Computed values

Ag2CoAl3 (P4/mmm); r2SCAN; density of states within about 0.2 eV of the Fermi energy 0.196 states/eV per atom; spin polarisation of the electronic states near the Fermi level -10.34 %; shear modulus (VRH average) 45.25 GPa; Young's modulus (Voigt–Reuss–Hill average) 121.3 GPa; C11 185.2 GPa; C12 87.34 GPa
W5Ag3 (#35); r2SCAN; density of states within about 0.2 eV of the Fermi energy 0.555 states/eV per atom
CuOF (C2/m); LDA; density of states within about 0.2 eV of the Fermi energy 0.871 states/eV per atom; largest atomic spin magnetic moment 0.000 μ_B
Nb6MnMg (#200), -2.4% uniaxial deformation along [111]; OFR2 (remark: doubtful: the average over energy may be far from the value at the Fermi level itself, and can even change the other way); density of states within about 0.2 eV of the Fermi energy 0.738 states/eV per atom
RuNiPtGa (#216), constrained to the RuNiPtAl lattice; PBEsol; density of states within about 0.2 eV of the Fermi energy 1.450 states/eV per atom; average electron speed at the Fermi level 1.663 10⁵ m/s; largest atomic spin magnetic moment 0.000 μ_B
Ag2InBi3 (Amm2), +1.5% biaxial strain in the (001) plane; PBEsol; density of states within about 0.2 eV of the Fermi energy 0.425 states/eV per atom; strain energy 2.236 meV/atom; mean biaxial stress (tension positive) 0.927 GPa
V6O (#162), constrained to the Ti6O lattice; r2SCAN; density of states within about 0.2 eV of the Fermi energy 1.744 states/eV per atom
Ni3InSn3 (#8), constrained to the Ni3PdSn3 lattice; optPBE-vdW; density of states within about 0.2 eV of the Fermi energy 0.422 states/eV per atom
Ba2Au3Pb4As (#115); HSE06 (remark: doubtful); density of states within about 0.2 eV of the Fermi energy 0.411 states/eV per atom
Mo4IrRhCu2 (#123), (001) in-plane biaxial strain of -4.5%, no out-of-plane cell relaxation; r2SCAN+SOC; density of states within about 0.2 eV of the Fermi energy 0.852 states/eV per atom
Ti2CoNi (I4/mmm), on the lattice of Ti2CoAl; PBEsol; density of states within about 0.2 eV of the Fermi energy 1.628 states/eV per atom
Cs2NaZnF6 (#225); r2SCAN+SOC (remark: doubtful: the average over energy may be far from the value at the Fermi level itself, and can even change the other way); density of states within about 0.2 eV of the Fermi energy 0.920 states/eV per atom
Ir3Si2 (#164), (0001) in-plane biaxial strain of +2%, no out-of-plane cell relaxation; PBEsol; density of states within about 0.2 eV of the Fermi energy 0.214 states/eV per atom; strain energy 20.77 meV/atom; mean biaxial stress (tension positive) 11.44 GPa
FeNiAs (#189); PBEsol+SOC; density of states within about 0.2 eV of the Fermi energy 0.806 states/eV per atom; largest atomic spin magnetic moment 1.534 μ_B; maximum absolute m_orb over all atomic sites 0.049 μ_B
rhombohedral Bi (R-3m), +1% biaxial strain in the (10-10) plane; r2SCAN; density of states within about 0.2 eV of the Fermi energy 0.076 states/eV per atom; strain energy 0.939 meV/atom; mean biaxial stress (tension positive) 0.426 GPa
Hf2Cu6C (#225); PBEsol+SOC; density of states within about 0.2 eV of the Fermi energy 0.817 states/eV per atom
TaNiGe (#189); LDA; density of states within about 0.2 eV of the Fermi energy 0.736 states/eV per atom; energy relative to the Pnma phase 84.87 meV/atom
Re3Ir (Pm-3m), +2% biaxial strain in the (001) plane, other dimensions held; SCAN; density of states within about 0.2 eV of the Fermi energy 0.697 states/eV per atom; average electron speed at the Fermi level 5.845 10⁵ m/s; strain energy 30.83 meV/atom; mean biaxial stress (tension positive) 17.09 GPa
NbPt3 (Pm-3m); LDA; density of states within about 0.2 eV of the Fermi energy 1.369 states/eV per atom; average electron speed at the Fermi level 2.503 10⁵ m/s
Au (#166); AM05; density of states within about 0.2 eV of the Fermi energy 0.286 states/eV per atom; average electron speed at the Fermi level 13.10 10⁵ m/s
IrCo4Ag (#156); TPSS; density of states within about 0.2 eV of the Fermi energy 0.792 states/eV per atom; spin polarisation of the electronic states near the Fermi level -31.80 %; largest atomic spin magnetic moment 1.751 μ_B
MnCoSi2 (P21); SOGGA; density of states within about 0.2 eV of the Fermi energy 0.768 states/eV per atom
Nb4Mo3Ir2 (#164); MS-PBEl; density of states within about 0.2 eV of the Fermi energy 0.865 states/eV per atom
ZrSe2 (#129); PBEsol; density of states within about 0.2 eV of the Fermi energy 0.125 states/eV per atom